Calculations on weberite-type La3TaO7 with r2SCAN yield an energy above hull of 6 meV/atom, a cohesive energy of 7.24 eV/atom, a density of 7.04 g/cm³ and a formation energy with spin-orbit coupling of -3.640 eV/atom.
With r2SCAN, we obtain for Hg3OCl4 (P2_13, #198) a mean on site force constant (Hg) of 161 N/m, a mean on site force constant (O) of 213 N/m and a mean on site force constant (Cl) of 66 N/m.